Computed values

r²SCAN+rVV10 run on OH-terminated α-cristobalite SiO₂(101) with 4.9 single Si-OH groups per nm², band of the Si-O stretch of OH bonded to Hf and Si (one mode per cell) at the reacting site after the step Si-O-H* + HfCl4 → Si-O-HfCl3* + HCl (earlier: SiCl4 binds at O-H and loses Cl as HCl, then H2O replaces the grafted group's Cl with OH, releasing HCl (three times)), lateral cell size 1.6 nm² (remark: the product may have lower forms) finished: mean length of the stretching bonds = 1.674 Å, Cartesian force constant between the bond's two atoms (along the bond) = 18.9 eV/Å²